First-principles data

compound; space group; theory; result
RbMnIO6; P312; r²SCAN; "ab-plane effective electron mass 1.8 m_e; c-axis electron effective mass 23 m_e"
Rb2LiInAs2; Ibam; r2SCAN+rVV10; "c-axis electron effective mass 0.16 m_e; electron m* (∥ a) 0.17 m_e; effective mass of electrons along the crystallographic b axis 0.19 m_e"